Calculations on GaO (Imm2) (+1% uniaxial deformation along [010], cell otherwise fixed) with GGA-PBEsol yield a static dielectric constant ε0 of 8.4. Calculations on CaSb2SnO6 (R3) with r²SCAN yield a static dielectric constant ε0 of 7.8. With GGA-PBEsol, we obtain for Ba2AlTaO6 (Fm-3m) a static dielectric constant ε0 of 22.9. Calculations on La2Pb2S3OCl2 (Pm) with r²SCAN yield a static dielectric constant ε0 of 11.3. With GGA-PBEsol, we obtain for BaCaW2O8 (I-4) a static dielectric constant ε0 of 11.6. Calculations on Na2CsNbO4 (I-42m) with r²SCAN+D3(BJ) yield a static dielectric constant ε0 of 6.3. Calculations on Sc4Se3STe2 (C2) (+2% biaxial strain in the (010) plane, other dimensions held) with r²SCAN yield a static dielectric constant ε0 of 22.3. Calculations on Ga3AlP2As2 (Pmm2) with r²SCAN yield a static dielectric constant ε0 of 11.7. Calculations on InAl4Sb5 (I-4m2) (-2.4% (001) biaxial strain) with GGA-PBEsol (remark: doubtful) yield a static dielectric constant ε0 of 14.1. Calculations on CdZn5S4Se2 (P3m1) (external pressure of 0.5 GPa) with r²SCAN yield a static dielectric constant ε0 of 8.9. With r²SCAN, we obtain for KHO (Cmc21) a static dielectric constant ε0 of 7.7. With r²SCAN, we obtain for BAl2N3 (Imm2) a static dielectric constant ε0 of 11.4. Calculations on Mg4S2SeTe (R3m) with GGA-PBEsol (remark: doubtful) yield a static dielectric constant ε0 of 7.5. With GGA-PBEsol, we obtain for orthorhombic LaYO3 (Pnma) (+1.2% (001) biaxial strain) a static dielectric constant ε0 of 38.2. In experiments on LaYO3 (Pnma), the static permittivity is 29 (film, La2O3 and Y2O3 combined 1:1). Calculations on Ruddlesden-Popper Ba2ZrO4 (external pressure of 9 GPa) with r²SCAN yield a static dielectric constant ε0 of 26.1. With GGA-PBEsol, we obtain for K2H6GeO6 (R-3) a static dielectric constant ε0 of 6.9.